- the gas-phase reaction Al(C2H5)2I → Al(C2H5)I + C2H5: r²SCAN-D4//PBE0-D3(BJ) (remark: not checked against measurements) reaction enthalpy at 298 K 284.9 kJ/mol
- a-In-Ga-O (cation ratio In:Ga = 2:1), O atom (bonded to 3 In and 1 Ga at 2.05 to 2.24 Å), defect-free, melt-quenched sample 1: DFT (r2SCAN) (remark: such values missed their lab check; a learned potential made the glass) quadrupole coupling C_Q of ¹⁷O -2.01 MHz, field-gradient asymmetry η 0.66
- platinum (space group No. 225), suspended (111)-oriented film, 0.23 nm in thickness,, 1 ML, T = 300 K, I ∥ [10-1]: PBEsol + non-self-consistent spin-orbit coupling (remark: not checked against measurements) ballistic conductance per width 6.55 G₀/nm, ballistic conductance per cross-sectional area 2.24 ×10¹⁵ S/m², ratio to the bulk's ballistic conductance per area 1.27, ratio to the bulk's conductivity (at the same constant relaxation time) 1.16
- cubic titanium carbide, after r2SCAN structural relaxation: DFT-PBEsol product ρλ of resistivity and mean free path (constant mean free path) 23.5 ×10⁻¹⁶ Ω m²
- O-for-Se substitution in a freestanding monolayer of GaSe: r²SCAN+rVV10 + spin-orbit coupling (remark: depends on the cell's size; such values missed their lab check) transition level above valence band (0/-1) 2.63 eV, transition level below conduction band (0/-1) -0.06 eV, transition level relative to the vacuum level (0/-1) -3.43 eV, transition level above valence band (-1/-2) 3.35 eV, transition level below conduction band (-1/-2) -0.78 eV, transition level relative to the vacuum level (-1/-2) -2.71 eV
- surface reaction MoONCl3(ads) + H(ads) → MoONCl2(ads) + HCl(ads) on Mo/N-terminated β-Mo2N(001): r²SCAN+rVV10//rev-vdW-DF2 (remark: this method puts whole depositions too far uphill) reaction energy (each species adsorbed separately) 0.49 eV
- gas-phase dissociation Hguan → (CH3)2CHNHC(N(CH3)2)NC(CH3)2 + H, parent molecule: N,N'-diisopropyl-N'',N''-dimethylguanidine: B2GP-PLYP-D3(BJ)//ωB97X-D3(BJ) (remark: not checked against measurements) bond dissociation energy at 0 K 3.74 eV
- amorphous phase of In-Ga-Zn-O with 1:1:2 cation stoichiometry, O atom (bonded to 2 In and 2 Zn; 3.54 Å from the defect) at interstitial H (charge +1; as a hydroxyl; nearest metals Ga at 2.4 Å, Zn at 2.5 Å, Zn at 2.6 Å, Zn at 2.8 Å and Ga at 2.9 Å): DFT (r2SCAN) (remark: not checked against measurements; a learned potential made the glass; without the cell's charged background, about 0.2 eV higher per unit of positive charge; with the core hole its sign may differ) initial-state O 1s binding-energy shift (relative to its element's mean in the defect-free film) 0.21 eV, initial-state O 1s binding-energy shift (relative to the same atom without the defect) 0.11 eV
- bare C54-phase TiSi2(001), C atom (in CO; bonded to O, and to Ti of the surface) of reacted CoCp(CO)2 (split into C5H5Co (on Si and Ti), CO (on Ti) and CO (on Si and Ti)), adsorbate coverage of 0.64 per nm²: r²SCAN ΔSCF on r²SCAN+rVV10 geometries (remark: not checked against measurements; the thin slab distorts; the surface is metastable, as it has a lower form; other products may be lower) core-level C 1s binding-energy shift (relative to C bonded to O and Co in gaseous CoCp(CO)2, after adding the adsorbate-free surface's work function) -3.70 eV, initial-state part of the C 1s shift (relative to C bonded to O and Co in gaseous CoCp(CO)2, after adding the adsorbate-free surface's work function) -0.36 eV, final-state (screening) part of the C 1s shift (relative to C bonded to O and Co in gaseous CoCp(CO)2, after adding the adsorbate-free surface's work function) -3.34 eV
- a shorted capacitor of polar (Pca21) Hf0.5Zr0.5O2 (001) between Ti-ended TiN(111) electrodes, 8 cation planes thick, ordered alloy, rock-salt TiN strained to fit the film, abrupt single-domain model, polarization counted from cubic fluorite, with 1/6 O removed for each outermost cation at its top interface, at the bottom electrode: PBEsol on r²SCAN+rVV10 geometries (remark: the same calculation in r2SCAN+rVV10 missed its lab check; a band edge is near the Fermi level in r2SCAN+rVV10, so carriers may spill into the film; includes any change in the interface's bonding) change in the electron barrier on polarization switching (pointing away from the electrode minus toward it) 0.26 eV
- InGaZnO4 (R3m) with Ge on 25% of the Zn sites (3.1×10²¹ cm⁻³), crystal with Ga and Zn in separate layers, periodic array of neutral dopants, at the undoped r2SCAN lattice, no spin-orbit coupling: DFT (r2SCAN) (remark: the same calculation in HSE06 missed its lab check) optical effective mass along c (undoped host with as many electrons in rigid bands) 1.07 m_e, optical effective mass perpendicular to c (undoped host with as many electrons in rigid bands) 0.707 m_e
- amorphous HfO2 with 6.7×10¹⁴ OH/cm², reaction Hf(NEtMe)4 → HfC12H32N4(H)* (in which the surface's O-H bond parts, with what it took from the surface in brackets; Hf(NEtMe)4 = tetrakis(ethylmethylamido)hafnium) at a full inhibitor layer of acetylacetone (enol) (bound by Hacac + OH* → C5H7O2* + H2O; 3.3 per nm²), less one molecule per cell,, 1.19 nm² periodic slab, gas held at 10 Pa: transition-state theory on rev-vdW-DF2//r²SCAN+rVV10 (remark: not checked against measurements; crowded by its periodic images; one patch of a glass that a learned potential made; with estimated vibrations) log10 of the rate constant of the reaction from the adsorbed state in s⁻¹ (250 °C) -0.8